{"compound": "CaMg₅As₄", "space_group": "P-3m1, No. 164", "system": "under biaxial strain of +1% in the (0001) plane", "method": "r2SCAN meta-GGA", "V/N [A^3/atom]": 22.5}
{"compound": "ordered CdSe₀.₅Te₀.₅", "space_group": "Pmmn, No. 59", "method": "r2SCAN meta-GGA", "unit cell dimension a [Å]": 4.139, "b lattice parameter [Å]": 5.912, "lattice constant c [Å]": 8.392, "ρ [g/cm3]": 6.977, "mean distance to the closest neighbouring atom [Å]": 2.869}
{"compound": "Ru5InAl4", "space_group": "P4/mmm", "method": "PET-OMAD-S (machine-learned potential)", "G_Hill [GPa]": 92.75, "E_VRH [GPa]": 240.7, "elastic modulus C11 [GPa]": 286.9, "elastic modulus C12 [GPa]": 148.5, "elastic modulus C13 [GPa]": 156.8, "elastic modulus C33 [GPa]": 284.3}
{"compound": "Mg₂Cu₄SiGeS₆Se₂", "space_group": "Cm, No. 8", "system": "at a pressure of 5 GPa", "method": "DFT (PBEsol)", "V/N [A^3/atom]": 18.3}